Simulation summary

RPA@PBEsol gives PdCo (Pmma) (remark: doubtful: it includes the strain energy of another functional's geometry) a ΔE_mix vs. P63/mmc Co and P63/mmc Pd of -60.81 meV per atom.